First-principles data

Crystal	Symmetry	Case	Theory	Remark	Result
AuInTe2	Pccm, orthorhombic	atomically thin sheet, 1 monolayer	PBEsol+D4	-	electron affinity (EA) 3.87 eV
Pd4Ag2Cu3	C2/m, monoclinic	-	rev-vdW-DF2	-	density of states within about 0.4 eV of the Fermi energy 0.541 states/eV per atom
PtNi2Cu3Al6	I4mm, tetragonal	-	r2SCAN meta-GGA	-	density of states within about 0.4 eV of the Fermi energy 0.254 states/eV per atom; modulus of rigidity (Hill average) 67.53 GPa; Hill Young's modulus EH 177.5 GPa; elastic modulus C11 278.7 GPa; elastic modulus C12 56.29 GPa; elastic modulus C13 141.1 GPa
Pt2PdNi4	R3m, rhombohedral	(11-20) surface, 4.0 Å thick film	PET-OMat-S (machine-learned potential)	-	E_surf 1.97 J/m2
WNi7	P-6m2	Mn substituting for Ni (site 3 of 3), 1 in 21	WC	-	density of states within about 0.4 eV of the Fermi energy 1.259 states/eV per atom; spin polarization ratio near the Fermi energy -8.83 %; net spin magnetisation per cell 3.87 μ_B; maximum spin magnetic moment on a single atom 2.612 μ_B
α-OsP4	P21/c, monoclinic	(0 1 0) surface, 4.7 Å thick film	r2SCAN meta-GGA	-	ionization potential 5.45 eV
BaRh2GaAs	I4mm, tetragonal	-	r2SCAN meta-GGA	-	V/N 21.4 Å³/atom
Ti2Rh3Cu	P-3m1	-	r2SCAN meta-GGA	-	lattice parameter a 4.282 Å; unit-cell edge length c 10.52 Å
BaFeCoP2	I-4m2, tetragonal	Co_Fe^{0} center, simulation box of 25 atoms	r2SCAN meta-GGA	-	density of states within about 0.4 eV of the Fermi energy 0.550 states/eV per atom
La2Pd4InAl3	C222	neutral In-on-La antisite, 30-atom cell, from the pure elements	HSE06 hybrid DFT	doubtful: it includes the strain energy of another functional's geometry	defect formation energy 2.29 eV
Ba2Mg6Ge3	P31m	-	r2SCAN+rVV10	-	density of states within about 0.4 eV of the Fermi energy 0.358 states/eV per atom
Hg2PoTe	P4/mmm, tetragonal	-	HSE06 hybrid DFT	-	V/N 29.2 Å³/atom
HfPdSi2	Pmc21, orthorhombic	-	r2SCAN+rVV10+SOC	-	density of states within about 0.2 eV of the Fermi energy 0.466 states/eV per atom
CaGa3Al	I4mm, tetragonal	V_Ca^{0} center, 25-site supercell, all Δμ = 0 relative to the elemental phases	DFT-LDA	doubtful: it includes the strain energy of another functional's geometry	defect formation energy 2.67 eV
TiVPt3Si5	P3m1, trigonal	Fe_Pt center (site 3 of 3), 1/9 substitution	OFR2	doubtful: it includes the strain energy of another functional's geometry	ΔE_sub -0.11 eV
CdZn2S2Te	P3m1	(11-20) surface, 10.2 Å film	DFT (PBEsol)	-	ionization potential 5.37 eV
ZrSn3Se8	P2/m, monoclinic	atomically thin sheet, 1 monolayer	HSE06+D3	-	average nearest-neighbor distance 2.695 Å; vertical height h between the lowest and highest atoms 3.161 Å; lattice parameter a 6.604 Å; unit-cell edge length b 7.630 Å
BaLaSiGe	Cmc21	-	HSE06 hybrid DFT	-	V/N 29.6 Å³/atom
FeMn2Co3Pt4	Amm2, orthorhombic	-	PET-OMat-S (machine-learned potential)	doubtful: the cell and its end members may not have kept one structure	ΔH_mix relative to FeCo5Pt4 (Amm2) and FeMn5Pt4 (Amm2) -29.64 meV atom⁻¹
Nb3Ru4Cu	I4/mmm, tetragonal	(1 0 0) surface, 6.6 Å thick film	r2SCAN+rVV10+SOC	-	density of states within about 0.2 eV of the Fermi energy 0.936 states/eV per atom
MgZn6O7	Imm2, orthorhombic	O_i^{0} center, simulation box of 28 atoms	r2SCAN meta-GGA	-	largest displacement of a host atom 0.697 Å
Ga2AlBAs4	R3m	-	r2SCAN+D4	-	formation energy from the elements -0.25 eV atom⁻¹
CrB4	Immm, orthorhombic	P_B center, 1/24 substitution	optB88-vdW	-	density of states within about 0.4 eV of the Fermi energy 0.162 states/eV per atom
Ge2SnSi2C3	P1, triclinic	-	PET-MAD-S 1.6 (machine-learned potential)	-	K0 137 GPa
Hf2CoGe2	P4/mbm, tetragonal	(1 0 0) surface, 12.4 Å thick film	HSE06 hybrid DFT	-	work function 3.81 eV
ScFe2Al4	I4/mmm, tetragonal	Tl_Al center, 1/16 substitution	DFT (PBEsol)	-	ΔE_sub 1.60 eV
Rh3Pt	Pm-3m	Ag substituting for Rh, 1 in 24	MACE-MPA-0 (machine-learned potential)	-	ΔE_sub 0.80 eV
HfPtPdCu	I-4m2	(100) surface, 7.9 Å film	r2SCAN meta-GGA	-	density of states within about 0.2 eV of the Fermi energy 0.780 states/eV per atom
Mg2Pt9Ag	P4/mmm, tetragonal	Au_Mg center, 1/8 substitution	rev-vdW-DF2	doubtful: it includes the strain energy of another functional's geometry	ΔE_sub 2.38 eV
CaAl2S2Se2	Cccm, orthorhombic	-	PBEsol+D3(BJ)	-	calculated widest band gap in the vicinity of the Fermi level 3.177 eV; calculated occupied-unoccupied gap 3.177 eV
SmNi3Ge3	I4/mmm, tetragonal	-	r2SCAN meta-GGA	-	density of states within about 0.4 eV of the Fermi energy 0.829 states/eV per atom; spin polarization ratio near the Fermi energy 43.62 %; maximum spin magnetic moment on a single atom 5.491 μ_B
HfZrS2Te2	C2/m	-	rVV10	-	formation energy from the elements -1.22 eV atom⁻¹